DFT results

Task: estimate the r2SCAN result for the (100) surface of half-Heusler TiPtGe in F-43m (ending in half a plane of Pt over TiGe, from the bulk band edges).
Answer: conduction band minimum below the vacuum level 3.70 eV

Q: What does HSE06 give for the CrCs2O4 (100) surface in #62 (Cs termination above 2 O, O, Cr and O, from the bulk band edges)?
A: The conduction band minimum below the vacuum level is 2.30 eV.

Q: What does r2SCAN give for the half-Heusler BiNiDy (110) surface (BiNiDy termination above BiNiDy, from the bulk band edges) (remark: 4f levels left out)?
A: The conduction band minimum below the vacuum level is 3.33 eV.

Task: estimate the HSE06 result for the GeF2 (110) surface in #62 (Ge termination above F, from the bulk band edges).
Answer: conduction band minimum below the vacuum level 2.37 eV

Q: What does r2SCAN give for the SnCdCu2SeS3 (010) surface in #8 (half a layer of CuS termination above CdSnSeS, from the bulk band edges)?
A: The conduction band minimum below the vacuum level is 5.39 eV.

Q: What does r2SCAN give for the (110) surface of BaMg2Ti2O7 in Imm2 (ending in half a plane of O over MgO, from the bulk band edges)?
A: The conduction band minimum below the vacuum level is 3.68 eV.

Task: estimate the r2SCAN result for the TiHf3O8 (112) surface in #121 (O termination above O and 2 O, from the bulk band edges).
Answer: conduction band minimum below the vacuum level 3.69 eV

Task: estimate the r²SCAN+U result for the (100) face of manganochromite (Cr2MnO4) (half a layer of Mn termination above 2 O, from the bulk band edges).
Answer: conduction band minimum below the vacuum level 2.09 eV

Q: What does HSE06 give for the SnMgCu2Te4 (110) surface in #82 (half a layer of Te termination above CuMg, from the bulk band edges)?
A: The conduction band minimum below the vacuum level is 5.02 eV.

Task: estimate the HSE06 result for the Bi2Ca2Ba2O (210) surface in #139 (Bi2Ca2Ba2O termination above Bi2Ca2Ba2O, from the bulk band edges).
Answer: conduction band minimum below the vacuum level 2.54 eV

Q: What does HSE06 give for the NiBa2F6 (101) surface in #139 (half a layer of F termination above Ba, from the bulk band edges)?
A: The conduction band minimum below the vacuum level is 1.67 eV.

Q: What does HSE06 give for the IrNbS4 (013) surface in #31 (S termination above S (out of IrS2), half a layer of S, Nb (out of Nb2S), S, IrS, NbS and S, from the bulk band edges)?
A: The conduction band minimum below the vacuum level is 5.47 eV.

Q: What does r2SCAN give for the Al2O3 (101) surface in #60 (O termination above Al, from the bulk band edges)?
A: The conduction band minimum below the vacuum level is 1.15 eV.
Experiment gives Al2O3 (phase not stated) an electron affinity of 1 eV.

Q: What does r2SCAN give for the Pr4Na2O2Cl9 (100) surface in #11 (4 Cl termination above 2 Na, from the bulk band edges) (remark: 4f levels left out)?
A: The conduction band minimum below the vacuum level is 2.32 eV.

Q: What does r2SCAN give for the Ca2B2O5 (10-3) surface in #14 (O (out of CaBO4) termination above CaBO3 (out of CaBO4) and CaBO, from the bulk band edges)?
A: The conduction band minimum below the vacuum level is 0.66 eV.

Q: What does r²SCAN+rVV10 give for the AlSiSe3 (10-13) surface in #162 (Se termination above Se, half a layer of Si, Se, Al, Se and Se, from the bulk band edges)?
A: The conduction band minimum below the vacuum level is 3.98 eV.

Task: estimate the HSE06 result for the pseudo-scheelite ReCsO4 (011) surface (half a layer of O termination above Re, half a layer of O and O, from the bulk band edges).
Answer: conduction band minimum below the vacuum level 3.66 eV

Task: estimate the HSE06 result for the (041) surface of Ba4FeTaO8 in Cmmm (ending in BaO over half a plane of Fe and 2 O, from the bulk band edges).
Answer: conduction band minimum below the vacuum level 0.82 eV

Task: estimate the r²SCAN+rVV10 result for the (100) surface of Sr2ScAlSe5 in Cmc21 (ending in half a plane of Sr2ScAlSe5 over Sr2ScAlSe5, from the bulk band edges).
Answer: conduction band minimum below the vacuum level 3.32 eV

Task: estimate the HSE06 result for the MgCl2·H2O (100) surface in #62 (Cl termination above H, from the bulk band edges).
Answer: conduction band minimum below the vacuum level 1.45 eV

Task: estimate the HSE06 result for the (100) surface of Mg6ZrO8 in Fm-3m (ending in O over Mg4O2, from the bulk band edges).
Answer: conduction band minimum below the vacuum level 0.23 eV

Task: estimate the HSE06 result for the CsCl-type CsI (211) surface (half a layer of CsI termination above CsI, from the bulk band edges).
Answer: conduction band minimum below the vacuum level 0.85 eV
In the lab, CsI (Pm-3m) shows an electron affinity of 0.1 eV.

Task: estimate the HSE06 result for the Zn2MgO3 (010) surface in #9 (Zn2O2 termination above MgZnO2, from the bulk band edges).
Answer: conduction band minimum below the vacuum level 4.00 eV

Q: What does r2SCAN give for the shandite SnInCo3S2 (01-12) surface (S termination above 2 Co, from the bulk band edges)?
A: The conduction band minimum below the vacuum level is 5.07 eV.